First-principles data

gaseous NiCp2, name: bis(cyclopentadienyl)nickel by ωB97M-V without VV10//ωB97X-D3(BJ) → dipole moment 0.00 D
an isolated pair of neutral Ge and Ba atoms, lowest electronic state found, positive if the Ba end is positive by scalar-relativistic r²SCAN → dipole moment (0.7 Å apart) 1.08 D, dipole moment (0.8 Å apart) 1.52 D, dipole moment (0.9 Å apart) 2.51 D, dipole moment (1 Å apart) 3.57 D, dipole moment (1.1 Å apart) 4.36 D, dipole moment (1.2 Å apart) 4.84 D
gaseous W(OSiH2OSiH2OSiH2F)F5 by ωB97X-D3(BJ) → dipole moment 3.27 D
gaseous Ti(C7H13BN)Cl3, from the crystal with space group P21, 2 formula units per primitive cell by rev-vdW-DF2 → dipole moment 5.24 D, lowest harmonic wavenumber 21 cm-1, mean Ti-Cl bond length 2.236 Å, mean Ti-B bond length 2.529 Å, mean Ti-C bond length 2.359 Å, mean Ti-N bond length 2.304 Å
free pair of neutral krypton and zirconium atoms, lowest state found, positive when the dipole vector (− to +) points toward Zr by scalar-relativistic r²SCAN → dipole moment (0.7 Å apart) -2.70 D, dipole moment (0.8 Å apart) -2.90 D, dipole moment (0.9 Å apart) -2.61 D, dipole moment (1 Å apart) -1.50 D, dipole moment (1.1 Å apart) -0.74 D, dipole moment (1.2 Å apart) -0.79 D
gaseous Al(CH3)ClF by PBE0-D3(BJ) → dipole moment 2.20 D, HOMO energy -9.05 eV, theoretical HOMO-LUMO gap 8.13 eV, zero-point energy 104.2 kJ/mol, standard entropy at 298 K 331 J/(mol K)
gaseous ZnH(OSiMe3) by PBE0-D3(BJ) → dipole moment 0.85 D, HOMO energy -7.67 eV, theoretical HOMO-LUMO gap 7.18 eV, zero-point energy 319.2 kJ/mol, standard entropy at 298 K 423 J/(mol K), harmonic wavenumber of the strongest infrared band 1032 cm-1
gaseous PtF6 by PBE0-D3(BJ) (remark: spin-orbit coupling is treated only roughly) → dipole moment 0.00 D, HOMO energy -11.02 eV, theoretical HOMO-LUMO gap 2.51 eV, zero-point energy 38.2 kJ/mol, standard entropy at 298 K 347 J/(mol K)
free pair of neutral carbon and bromine atoms, lowest state found, positive when the dipole vector (− to +) points toward Br by scalar-relativistic r²SCAN → dipole moment (0.4 Å apart) 0.13 D, dipole moment (0.45 Å apart) -0.18 D, dipole moment (0.5 Å apart) -0.79 D, dipole moment (0.6 Å apart) -1.54 D, dipole moment (0.7 Å apart) -1.58 D, dipole moment (0.8 Å apart) 1.50 D
gaseous ZrCl3(dmp), dmp: 3-dimethylaminopropyl by PBE0-D3(BJ) → dipole moment 6.14 D, HOMO energy -7.35 eV, theoretical HOMO-LUMO gap 5.59 eV, zero-point energy 451.2 kJ/mol, standard entropy at 298 K 495 J/(mol K), harmonic wavenumber of the strongest infrared band 381 cm-1
an isolated pair of neutral Be and O atoms, lowest electronic state found, positive if the O end is positive by scalar-relativistic r²SCAN → dipole moment (1.2 Å apart) -6.15 D
gaseous Zr(NCO)(OMe)3, name: (isocyanato)trimethoxozirconium by ωB97M-V without VV10//ωB97X-D3(BJ) → dipole moment 4.86 D
free pair of neutral calcium and arsenic atoms, lowest state found, positive when the dipole vector (− to +) points toward As by scalar-relativistic r²SCAN → dipole moment (0.2 Å apart) -0.09 D, dipole moment (0.25 Å apart) -1.09 D, dipole moment (0.3 Å apart) -2.64 D, dipole moment (0.35 Å apart) -3.40 D, dipole moment (0.4 Å apart) -4.23 D, dipole moment (0.45 Å apart) -4.17 D
free pair of neutral fluorine and osmium atoms, lowest state found, positive when the dipole vector (− to +) points toward Os by scalar-relativistic r²SCAN → dipole moment (1.1 Å apart) -2.95 D, dipole moment (1.2 Å apart) -2.13 D, dipole moment (1.3 Å apart) -1.31 D, dipole moment (1.4 Å apart) -0.57 D, dipole moment (1.5 Å apart) 0.20 D, dipole moment (1.6 Å apart) 0.91 D
gaseous Si(O)H2, name: dihydridooxosilicon by ωB97M-V without VV10//ωB97X-D3(BJ) → dipole moment 3.84 D
gaseous VH(BH2O)Cl3 by ωB97X-D3(BJ) → dipole moment 1.35 D
gaseous WCpH, name: (cyclopentadienyl)hydridotungsten by ωB97M-V without VV10//ωB97X-D3(BJ) → dipole moment 1.94 D
gaseous BH(OH)2, name: dihydroxyborane by ωB97M-V without VV10//ωB97X-D3(BJ) → dipole moment 1.53 D
gaseous InCl(NH3), name: amminechloroindium by ωB97M-V without VV10//ωB97X-D3(BJ) → dipole moment 4.60 D
gaseous Rh(OAc)2, name: bis(acetato)rhodium by ωB97M-V without VV10//ωB97X-D3(BJ) → dipole moment 0.01 D
gaseous MoF5 by ωB97X-D3(BJ) → dipole moment 0.73 D
gaseous Si(NMe2)3(OMe), name: tris(dimethylamino)(methoxy)silane by ωB97M-V without VV10//ωB97X-D3(BJ) → dipole moment 0.99 D
gaseous C9H27ClSi4 (SMILES C[Si](C)(C)[Si](Cl)([Si](C)(C)C)[Si](C)(C)C), from the crystal with space group Pa-3, 8 formula units per primitive cell by rev-vdW-DF2 → dipole moment 2.21 D, mean Si-Cl bond length 2.132 Å, mean Si-C bond length 1.888 Å, mean Si-Si bond length 2.358 Å
gaseous TiS, name: titanium monosulfide by ωB97M-V without VV10//ωB97X-D3(BJ) → dipole moment 6.32 D
gaseous AsCl, name: arsenic monochloride by ωB97M-V without VV10//ωB97X-D3(BJ) → dipole moment 1.39 D
an isolated pair of neutral Y and Sn atoms, lowest electronic state found, positive if the Sn end is positive by scalar-relativistic r²SCAN → dipole moment (1.3 Å apart) -6.67 D, dipole moment (1.4 Å apart) -6.40 D, dipole moment (1.5 Å apart) -2.70 D, dipole moment (1.6 Å apart) -2.58 D, dipole moment (1.8 Å apart) -2.21 D, dipole moment (2 Å apart) -2.80 D
gaseous ZrHCl3, name: trichlorohydridozirconium by ωB97M-V without VV10//ωB97X-D3(BJ) → dipole moment 0.12 D
free pair of neutral iron and rubidium atoms, lowest state found, positive when the dipole vector (− to +) points toward Rb by scalar-relativistic r²SCAN → dipole moment (1.2 Å apart) -0.76 D, dipole moment (1.3 Å apart) -0.45 D, dipole moment (1.4 Å apart) 0.05 D, dipole moment (1.5 Å apart) 0.71 D, dipole moment (1.6 Å apart) 1.53 D, dipole moment (1.8 Å apart) 5.29 D
gaseous V(OMe)4 by PBE0-D3(BJ) → dipole moment 0.01 D, HOMO energy -6.24 eV, theoretical HOMO-LUMO gap 4.58 eV, zero-point energy 438.6 kJ/mol, standard entropy at 298 K 509 J/(mol K), harmonic wavenumber of the strongest infrared band 1109 cm-1
an isolated pair of neutral O and Tl atoms, lowest electronic state found, positive if the Tl end is positive by scalar-relativistic r²SCAN → dipole moment (1.1 Å apart) -3.02 D, dipole moment (1.2 Å apart) -1.26 D, dipole moment (1.3 Å apart) 0.07 D, dipole moment (1.4 Å apart) 1.09 D, dipole moment (1.5 Å apart) 1.88 D, dipole moment (1.6 Å apart) 2.51 D
gaseous AlMeF2 by PBE0-D3(BJ) → dipole moment 2.30 D, HOMO energy -9.34 eV, theoretical HOMO-LUMO gap 8.42 eV, zero-point energy 106.7 kJ/mol, standard entropy at 298 K 307 J/(mol K), harmonic wavenumber of the strongest infrared band 913 cm-1
gaseous ZnCl2(NMe3), name: dichloro(trimethylamine)zinc by ωB97M-V without VV10//ωB97X-D3(BJ) → dipole moment 6.49 D